Computed values

With phonons alone in r2SCAN, at 300 K, we obtain for Pt2CuIn (space group P4/mmm) a r2SCAN electron mean free path at 300 K of 21.8 nm. With phonons alone in r2SCAN, at 300 K, we obtain for η-Ti3N2 (space group R-3m) a r2SCAN electron mean free path at 300 K of 5.5 nm.